When Si5C3 [R3m] (uniaxial strain ε = +2% along [0001]) is calculated with HSE12s, the density of states within about 0.2 eV of the Fermi energy is 0.170 states/eV per atom.